First-principles data

[r2SCAN] baddeleyite (zirconium dioxide), zirconium-site platinum, net spin 1 μB at charge -1 and 0 μB at charge -2, in a metastable form at charge -2 (remark: one charge is never the lowest (negative U); the host also self-traps holes; such energies were too low in their lab check): vertical emission energy if radiative (hole capture at charge -2) = 2.03 eV
[DD-r²SCAN] 4H-silicon carbide [P63mc], magnesium–titanium complex (Mg_{Si}–Ti_{Si}), on the quasi-cubic site of Si and the quasi-cubic site of Si, net spin 2 μB at charge 0 and 1 μB at charge -1 (remark: the spin is unsure; such values missed their lab check): vertical emission energy if radiative (electron capture at charge 0) = 2.38 eV, vertical photoionization energy (electron release from charge -1) = 3.04 eV, vertical emission energy if radiative (hole capture at charge -1) = 0.46 eV, vertical photoionization energy (hole release from charge 0) = 1.12 eV
[r2SCAN] HfO2 [Pca21], La on Hf's site, net spin 3 μB at charge +2 and 2 μB at charge +1 (remark: the same atoms are lower as another defect; the spin is unsure; one charge would lose its carrier to a band; such energies were too low in their lab check): vertical emission energy if radiative (electron capture at charge +2) = 4.25 eV, vertical photoionization energy (hole release from charge +2) = 0.68 eV
[r2SCAN] HfZrO4 (HZO) [Pc], vacancy–vacancy complex (V_{O}–V_{O}), on the O site with 2 Hf + 1 Zr neighbours at a mean 2.11 Å and the O site with 2 Hf + 2 Zr neighbours at a mean 2.19 Å, net spin 1 μB at charge +3 and 0 μB at charge +2, in a metastable form at charge +3 (remark: one charge is never the lowest (negative U); the pair isn't bound at some charges; the host also self-traps holes; such energies were too low in their lab check): vertical emission energy if radiative (hole capture at charge +2) = 1.88 eV, vertical photoionization energy (hole release from charge +3) = 3.69 eV